DFT results

With r²SCAN+rVV10, we obtain for a neutral vacant Te site (VTe) (site 2 of 2) in monoclinic Pt3S2Se2Te2 (Cm, #8) (36-atom simulation cell, with respect to the elemental phases) (remark: doubtful: it includes the strain energy of another functional's geometry) an E_f of 2.0 eV.
With r2SCAN, we obtain for the (10-10) surface of Pd2NiSb6 (P-31m) (17.2 Å film) an average DOS within approximately ±0.2 eV of the Fermi level of 0.507 states/eV per atom.
Calculations on orthorhombic AlLa2Ru2 (Immm, #71) with PBEsol yield an average DOS within approximately ±0.4 eV of the Fermi level of 0.705 states/eV per atom.
With PBEsol, we obtain for neutral P on the Al site (PAl) in monoclinic AlGaInP3 (Cc, #9) (36-atom simulation cell, with respect to the elemental phases) an E_f of 2.9 eV.